Calculated properties

At the level of a mean-field microkinetic model on optB88-vdW//rev-vdW-DF2 (worse than guessing on published processes), ruthenium thermal ALD on the Ru(10-15) surface by alternating Ru(DMBD)(CO)3 and NH3 pulses (doses: 10 Pa for 2 s then 100 Pa for 10 s, with 5 s purges, dmbd: 2,3-dimethylbutadiene) (remark: this model missed its lab check; every site acts as a step edge in the model; the precursor already loosens a ligand as it lands; the model has no sink for the precursor's carbon, so any that stays limits growth; no growth of Ru, with solid C favoured; that may be false, as this functional puts deposition too far uphill) shows a net Ru growth per cycle at 400 °C of 0.044 atoms/nm².